First-principles data

| formula | space group | case | functional | remark | result |
|---|---|---|---|---|---|
| RhSi | Pnma | Ca migration by the vacancy mechanism, on Si's site, paired with a vacancy of Si, axes b < a < c | PBEsol on r²SCAN geometries | not checked against measurements; an upper bound; activation energies built on it missed their lab check | migration barrier (along [010]) 1.93 eV; upper bound on the migration barrier (in all three dimensions) 2.81 eV; top of the highest hop in which the guest moves (above the lowest guest-vacancy pair) 0.48 eV |
| zirconium diboride | P6/mmm | Hf diffusion via vacancies, on the Zr sublattice, in a pair with one Zr vacancy | DFT-r2SCAN | not checked against measurements; activation energies built on it missed their lab check | migration barrier (within the (001) plane) 6.22 eV; upper bound on the migration barrier (in all three dimensions) 8.33 eV; top of the highest hop in which the guest moves (above the lowest guest-vacancy pair) 6.22 eV |
| rutile tin dioxide | P42/mnm | diffusion of interstitial Sb, path: the lowest for long-range travel along one line, charge +3 | DD-r²SCAN | not checked against measurements | migration barrier 1.67 eV; migration volume (positive if pressure raises the barrier) -2.8 Å³; slope of the migration barrier with tensile biaxial strain in the (001) plane 183 meV/%; slope of the migration barrier with tensile strain under uniaxial stress along [100] 36 meV/% |
| nickel monoaluminide | Pm-3m | Sb diffusion via vacancies, on the Al sublattice, in a pair with one Al vacancy | PBEsol on r²SCAN geometries | not checked against measurements; an upper bound; activation energies built on it missed their lab check | migration barrier (in all three dimensions) 2.27 eV; top of the highest hop in which the guest moves (above the lowest guest-vacancy pair) 1.68 eV |
| cubic scandium oxide | - | diffusion of the Y_Sc-V_Sc complex, path: the lowest for long-range travel along one line, charge -3 | DFT-r2SCAN | not checked against measurements | migration barrier 2.71 eV |
| IrSi | Pnma | Be migration by the vacancy mechanism, on Si's site, paired with a vacancy of Si, axes b < a < c | DFT-r2SCAN | not checked against measurements; activation energies built on it missed their lab check | migration barrier (along [010]) 0.80 eV; upper bound on the migration barrier (in all three dimensions) 1.44 eV; top of the highest hop in which the guest moves (above the lowest guest-vacancy pair) 0.73 eV |
| diffusion of the substitutional S–Rh-vacancy pair along the Σ3 (112)[1-10] STGB of CsCl-type RhAl | - | - | DFT-r2SCAN | not checked against measurements | migration barrier (along [1-10]) 3.76 eV |
| dinickel silicide | Pnma | Ag diffusion via vacancies, replacing nickel, paired with a nickel vacancy, b the shortest and c the longest axis | RPBE on r²SCAN geometries | not checked against measurements; activation energies built on it missed their lab check | migration barrier (along [010]) 1.10 eV; upper bound on the migration barrier (within the (001) plane) 1.28 eV; upper bound on the migration barrier (in all three dimensions) 1.48 eV; top of the highest hop in which the guest moves (above the lowest guest-vacancy pair) 1.09 eV |
| tantalum carbide | Fm-3m | La diffusion via vacancies, on the Ta sublattice, in a pair with one Ta vacancy | PBEsol on r²SCAN geometries | not checked against measurements; activation energies built on it missed their lab check | migration barrier (in all three dimensions) 5.13 eV; top of the highest hop in which the guest moves (above the lowest guest-vacancy pair) 2.99 eV |
| Nb | Im-3m | Au migration by the vacancy mechanism, path: the lowest for long-range travel, on Nb's site, paired with a vacancy of Nb | RPBE | an unconfirmed saddle | migration barrier 0.93 eV |
| cubic diamond (carbon) | - | diffusion of the Bi_C-V_C complex, path: the lowest for long-range travel, charge -1 | DFT-HSE06 | depends on the cell's size | migration barrier 10.89 eV |
| molybdenum monocarbide | P-6m2 | Ga diffusion via vacancies, on the Mo sublattice, in a pair with one Mo vacancy | DFT-r2SCAN | not checked against measurements; activation energies built on it missed their lab check | migration barrier (within the (001) plane) 2.84 eV; upper bound on the migration barrier (in all three dimensions) 3.71 eV; top of the highest hop in which the guest moves (above the lowest guest-vacancy pair) 1.01 eV |